Computed values

| Crystal | Symmetry | System | Functional | Remark | Result |
|---|---|---|---|---|---|
| Bi1 Pt4 Sb3 Sc4 | P-43m | - | SCAN | doubtful: it includes the strain energy of another functional's geometry | energy relative to the composition-weighted average of ScPtSb and ScPtBi in their F-43m forms 0.740 meV atom⁻¹ |
| LiCu2BiS4 | I-42m | +0.75% biaxial strain in the (001) plane | HSE06 | doubtful | theoretical lowest direct bandgap 0.252 eV |
| Cs1 Ge1 I6 Sb1 | P312 | - | optB88-vdW | doubtful: it relaxed to a cell whose proportions differ from the given one's by over 8% | mean atomic volume 47.7 Å3/atom |
| Cu2 La1 Mg1 | Fm-3m | +1.2% isotropic strain within the (111) plane | HSE12s | doubtful | E_strain 0.541 meV atom⁻¹ |